Simulation summary

## BaSrLu2Se6 in Cm
DFT (r2SCAN) results
E_f: -1.92 eV per atom

## RuNi2Ge3 in No. 123
DFT (r2SCAN) results
E_f: -0.03 eV per atom